Simulation summary

a-Ta₂O₅ with OH coverage of 4.7 nm⁻², surface O atom (bonded to Ta, and to Zr of the adsorbate; 0.4 Å below the adsorbate-free surface's top heavy atom) beside the adsorbed product of the step O-H* + ZrCp(NMe2)3 → O-Zr(C5H5)(NMe2)2* + HNMe2, 0.79 nm⁻² coverage
functional: r²SCAN+rVV10
remark: one small patch, and a learned potential made the glass; the surface is metastable, as it has a lower form; the product may have lower forms
O–Ta bond length: 1.83 angstrom
bond length between surface O and adsorbate Zr: 2.07 angstrom